Calculated properties

bixbyite indium oxide (space group Ia-3), Te_O center, charge 0 / DFT-r2SCAN / Bader charge of In (one atom 2.5 Å from the defect's centre) 1.69 e / Bader charge of In (mean over 2 atoms 2.6 Å from the defect's centre) 1.77 e / Bader charge of O (one atom 2.7 Å from the defect's centre) -1.28 e / Bader charge of In (one atom 2.7 Å from the defect's centre) 1.72 e / Bader charge of O (one atom 3.0 Å from the defect's centre) -1.29 e / Bader charge of O (one atom 3.1 Å from the defect's centre) -1.28 e
IGZO (InGaZnO4) (space group P2/m), Sb_Ga center, Ga and Zn ordered in rows, charge +2 / DFT-r2SCAN / Bader charge of In (one atom 3.7 Å from the defect's centre) 1.95 e